First-principles data

r2SCAN meta-GGA run on LiPbClF2 [Cmcm] finished: electric field gradient Vzz at Li = 0.33 ×10²¹ V/m², EFG asymmetry (Li) = 0.06, absolute value of the nuclear quadrupole coupling constant of lithium = 0.317 MHz, highest ν_NQR(Li) = 0.159 MHz, electric field gradient Vzz at Pb = -2.11 ×10²¹ V/m², EFG asymmetry (Pb) = 0.70